First-principles data

wurtzite BeTe (P6_3mc, #186), temperature: 300; Boltzmann equation in r2SCAN+rVV10; mean lattice thermal conductivity in r2SCAN with dispersion forces at 300 K 64.5 W/(m K); lattice thermal conductivity in its worst direction at 300 K by the Boltzmann equation in r2SCAN 61.53 W/(m K); ratio of the best direction's lattice thermal conductivity to the worst's at 300 K by the Boltzmann equation in r2SCAN 1.07; mean width of the phonons, as a share of their frequency, at 300 K by the Boltzmann equation in r2SCAN 0.22 %; share of the lattice thermal conductivity that is tunnelling between modes at 300 K by the Boltzmann equation in r2SCAN 0.03 %
rhombohedral As2Te3; HSE06+D3; calculated least direct gap 0.28 eV; density 6.83 g/cm³; energy above competing phases 10 meV/atom; vs measured: As2Te3 (C2/m): band gap 1.0 eV (298 K); As2Te3 (monoclinic, C2/m): density 6 g/cm³ (single crystal, 293 K)
(121) BaCu2KSb2 surface (Pnnm, #58); r2SCAN+rVV10; surface energy 0.7 J/m2
B1 PbSe; Meep, on r2SCAN with the gap of HSE06; wire-grid extinction ratio at 365 nm 39.5 dB; wire-grid transmittance at 365 nm 70 %
marcasite-type RuP2 (Pnnm); HSE06; highest vibration at Γ, without the longitudinal shift, in HSE06 523 cm⁻¹; strength of the strongest infrared line in HSE06 1137 km/mol per formula unit; strength per volume of all the infrared lines in HSE06 58.17 km/mol per Å³; share of the strongest infrared line in the strength of all, in HSE06 46 %; frequency of the strongest infrared line in HSE06 282 cm⁻¹
O4RuTi (Cmmm, #65); r2SCAN+DMFT at 600 K with no U on the anions; weight of the conductivity under 0.5 eV by DMFT, as a share of the bands' 67 %; daylight transmittance of a metal's 10 nm film by DMFT 65 %; solar absorptance of a flat surface by DMFT 71 %; absorption coefficient at 5000 nm by DMFT 22.3 per μm; reflectance at 5000 nm by DMFT 84 %; paramagnet's gap in DMFT's optics 0.0 eV
N2Zr3 (Pnma, #62); r2SCAN; density 6.85 g/cm³; energy above competing phases 16 meV/atom; cohesive energy 6.92 eV/atom; states at Fermi level 0.31 per eV per atom
Si15C12N4 (I-43m); r2SCAN; reflectance at 58.4 nm by TDDFT 39.3 %; reflectance at 30.4 nm by TDDFT 0.84 %; depth of absorption at 58.4 nm by TDDFT 8.8 nm; depth of absorption at 30.4 nm by TDDFT 42.6 nm
Cs2CuO5V (P2_1/m, #11); r2SCANh; calculated band gap 1.6 eV
Mo3Ta2 (I4/mmm, #139), spin-orbit: if heavy; the Boltzmann equation for a metal (r2SCAN, scaled by Ziman's formula, with PBEsol's spin-orbit correction); phonon-limited resistivity at 77 K by Ziman's formula in r2SCAN, with any correction for spin-orbit coupling 0.75 μΩ cm
BBeCLi2N (P-6m2, #187); r2SCAN; energy of formation -0.7 eV/atom
CdNTi3 (Pm-3m, #221), nonmagnetic calculation; r2SCAN; energy of formation -0.9 eV/atom
GeO5Sm2 (P2_1/c, #14); r2SCAN, harmonic; lowest optical phonon at Γ (negative if imaginary) by r2SCAN 61 cm⁻¹; highest phonon at Γ without the LO shift by r2SCAN 848 cm⁻¹; lowest phonon among the waves that double the cell (negative if imaginary) by r2SCAN 39 cm⁻¹; most imaginary phonon (negative, or 0 if there is none) by r2SCAN 0 cm⁻¹; top of the phonon spectrum by r2SCAN 866 cm⁻¹; mean phonon frequency by r2SCAN 342 cm⁻¹
MgMnO3Sr (Imm2, #44); r2SCAN+U; density 4.68 g/cm³
MoS2 (P63/mmc); r2SCAN+rVV10, Reuss's bound at 300 K; Reuss bulk modulus at 300 K by r2SCAN 37.1 GPa; vs measured: bulk modulus 53.4 GPa
W2TeSe3 (P-6m2); HSE06+D3; energy of formation -0.5 eV/atom
zinc-blende Ge0.5Si0.5 (F-43m, #216); r2SCAN with independent particles and G0W0's gap; spread of the onset of absorption between polarisations 0.00 eV; electronic permittivity by independent particles 11.84; limiting solar efficiency of a film 500 nm thick 3.8 %; absorption coefficient at 589 nm 0.00 per μm
(010) CaTe2 surface (Pnnm, #58); r2SCAN; surface energy 0.3 J/m2
Al2GeMnO6 (R3, #146); r2SCAN+U; net moment 0.0 μB/atom
HfO7P2 (P-1, #2); PBE0; energy of formation -2.8 eV/atom
SiZr (F-43m, #216); HSE06, on the structure from r2SCAN+rVV10; electronic permittivity in HSE06 18.87
Br2H2MgSi2 (R-3m, #166); HSE06; calculated least direct gap 3.18 eV
Co3NiSi8 (Pm-3m, #221); r2SCAN, from the optical spectrum; plasma energy of the free electrons 5.96 eV
LiAl(CN2)2 (I-42d); B3LYP (remark: without LO-TO splitting); top optical phonon 2314 cm-1